DFT results

With HSE, we obtain for Sr$_{\mathrm{Ba}}$ in tetragonal BaPt$_{4}$Si$_{4}$ (I4/m, No. 87) (1 in 4) a ΔE$_{sub}$ of 0.03 eV.